According to optB88-vdW on rev-vdW-DF2 geometries, an ordered monolayer of the sulfonic acid C18H38O3S (R-SO3H → RSO3* + ½ H2, R = octadecyl) on bare Cu(100) (4.51 molecules per nm², 2 per cell) (remark: not checked against measurements) has a reaction energy per molecule relative to the uncoated surface and gas-phase molecules (negative = favorable) of -3.60 eV.